fluorinated monoclinic HfO₂(1̄11) surface (18.3 F/nm²), N atom (bonded to 2 C and Zr; one of 2 alike) of intact adsorbed ZrCp(NMe2)3, coverage 0.76 per nm² | PBEsol ΔSCF on r²SCAN+rVV10 geometries (remark: its lab check passed, but had no case like this; the surface is metastable, as it has a lower form; partly dissociated, with a bond stretched by over 18%; a bond of the surface opens) | N 1s binding energy (referenced to the vacuum level of the adsorbate-free surface, calibrated to one measured line) 404.46 eV
quartz (SiO₂) [No. 154], S_O-Hᵢ complex, charge 0, spin 1/2, about C1 symmetry, nucleus: S with 2 Si at 2.08 to 2.09 Å and 1 H at 2.21 Å, part of the defect, 2.21 Å from the atom with the most spin | r²SCAN on HSE06 geometries (remark: this charge is never the stable one) | N↑ − N↓ in the atom's Voronoi cell 0.162 electrons
baddeleyite (ZrO₂), Ge_Zr-Mg_Zr complex, charge -1, spin 1/2, about C1 symmetry, nucleus: Zr with 7 O at 2.01 to 2.33 Å, 2.16 Å from the atom with the most spin | r²SCAN on HSE06 geometries (remark: this charge is never the stable one) | quadrupole interaction constant eQV_zz/h for zirconium-91 -38.2 MHz | N↑ − N↓ in the atom's Voronoi cell -0.016 electrons
InGaZnO4 [P2/m], Al on Ga's site next to a vacancy of Zn, with its cations ordered, net spin 0 μB at charge 0 and 1 μB at charge -1, in a metastable form at charge 0 | HSE06 (remark: one charge is never the lowest (negative U); may be a broken-symmetry spin state; such barriers missed their lab check, and real ones can be far lower) | Eb (Marcus), electron capture, q = 0 0.43 eV | Marcus barrier for valence-band hole capture by the -1 charge state 0.00 eV